{"formula": "Ge3As4", "sg": "P31c", "case": "O substituting for As (site 2 of 4), 1 in 16", "xc": "DFT (r2SCAN)", "ΔE_sub [eV]": -0.73}
{"formula": "zinc-blende InP", "case": "(110)-oriented surface, 8.4 Å thin film", "xc": "PBE+D3(BJ)", "remark": "doubtful: it includes the strain energy of another functional's geometry", "surface energy per unit area [J/m^2]": 0.78, "lab value": "surface energy = 0.86 J/m² (single crystal, (110) face, indentation bend fracture)"}